- W(C2H4)Cl4/W(110): rev-vdW-DF2 (remark: some starts fell apart, so it may be short-lived) shortest bond from adsorbate W to surface W 2.65 angstrom, minimum adsorbate–surface C–W distance 2.24 angstrom, minimum adsorbate–surface H–W distance 2.10 angstrom, minimum adsorbate–surface Cl–W distance 2.45 angstrom, intra-adsorbate W–C bond length 2.34 angstrom, intra-adsorbate W–H bond length 2.12 angstrom